Computed values

* Ge2 Pt1 Ti6 in P6̄2m, No. 189, constrained to the Ti₆Ge₂Si lattice: r2SCAN B0 160 GPa
* Hg1 Na2 Se4 Sn1 in I4̄2m, No. 121: PBEsol effective mass of electrons 0.18 m_e
* Hg1 Mg5 S4 Te2 in P3m1, No. 156: MS0 reciprocal of the direction-averaged inverse hole effective mass 0.521 m_e
* ordered Si₀.₁₂₅Ge₀.₈₇₅ in P4̄m2, No. 115, uniaxially strained by +1.5% along [001]: GFN1-xTB (tight binding) E_strain 1.204 meV atom⁻¹, longitudinal stress in uniaxial tension (+) or compression (−) 1.066 GPa
* As1 Bi1 Cu1 Rb5 in R3m, No. 160: vdW-DF-cx calculated smallest valence-to-conduction band gap at the same k-point 0.461 eV
* As2 Ba2 Mg2 O1 in I4/mmm, No. 139: r2SCAN effective mass of electrons 0.22 m_e
* double perovskite Sc₂MnNiO₆: HSE06 calculated bandgap 3.04 eV
* Be2 Mg1 S5 Zn2 in R3m, No. 160, (101̄0) plane strained biaxially by -2%: GAM effective mass of electrons 0.31 m_e
* Co1 Ni2 Ru1 in Imm2, No. 44, uniaxially strained by +0.75% along [001]: PET-OMat-S (machine-learned potential) E_strain 0.473 meV atom⁻¹, longitudinal stress in uniaxial tension (+) or compression (−) 1.784 GPa
* Mn2MoN in R-3m: r2SCAN (remark: not the ground state) magnetization M 1.31 μB per atom
* ε-Bi2O3 in Pccn: SCAN calculated bandgap 2.54 eV; vs measured: Bi2O3 (P21/c): band gap = 2.8 eV (approximate)
* Al5 Rh1 in P4/mmm, No. 123: OFR2 density of electronic states g(E) within roughly 0.2 eV on either side of the Fermi level 0.340 states/eV per atom
* NiAs-type CrTe in P6₃/mmc, No. 194: r2SCAN density of electronic states g(E) within roughly 0.2 eV on either side of the Fermi level 0.366 states/eV per atom, Fermi-surface average of vF 4.170 10⁵ m/s, spin polarisation of the electronic states near the Fermi level 99.79 %, maximum site-projected spin moment 3.597 μ_B; vs measured: ordered moment = 2.45 μB (NiAs type, for Cr)
* Mo3 Ta1 W1 in Cm, No. 8: PBEsol density of electronic states g(E) within roughly 0.2 eV on either side of the Fermi level 0.469 states/eV per atom
* Cd1 Na2 Se3 Si1 Te1 in Cm, No. 8, 0.5 GPa: HSE06 cell volume per atom 27.5 A^3/atom
* Fe6 Ni7 Pt1 in P4/mmm, No. 123: EAM (force field) cell volume per atom 11.5 A^3/atom